Calculated properties

monoclinic ordered Sn<sub>0.5</sub>Si<sub>0.5</sub>O<sub>2</sub> (P2<sub>1</sub>), chlorine on the oxygen site (site 3 of 8), 1 of 16 replaced by mBJ => highest spin moment of any atom 0.137 Bohr magnetons
monoclinic MnMoO<sub>4</sub> (P2/c) by r2SCAN (remark: not the ground state; doubtful: the moment doesn't fit the electron count, so bands are partly filled on this k-mesh) => highest spin moment of any atom 2.531 Bohr magnetons